In₂RuMoSe₆ (space group P1), no spin | r2SCAN+rVV10 | calculated band gap 0.6 eV
HoGaBr₆ (space group R3̄m) | r2SCAN+rVV10 | volume 44 Å³/atom